Simulation summary

formula, symmetry, system, method, result
Au2Ba3CaCl2O4, #6, -, PBEsol, ε_s 9.8
BiCr4Se8, #166, "B_i^0, 26-atom supercell, referenced to the pure elements", r2SCAN, E_form 1.63 eV
GaLa2Rh4Sn3, #115, "V_Sn^0 (5-fold site), cell size N_atoms = 30", r2SCAN+SOC, density of states within about 0.4 eV of the Fermi energy 0.634 states/eV per atom
CaCu2Zn2, #139, "V_Zn^0 (5-fold site), 30-atom supercell, referenced to the pure elements", PET-MAD-S 1.6 (machine-learned potential), E_form 0.92 eV